{"compound": "orthorhombic Ca₄MgTe₃S₂", "space_group": "Imm2", "method": "HSE06", "remark": "doubtful: the cell and its end members may not have kept one structure", "mixing enthalpy with respect to Immm Ca₄MgS₅ and Immm Ca₄MgTe₅ [meV per atom]": 58.65}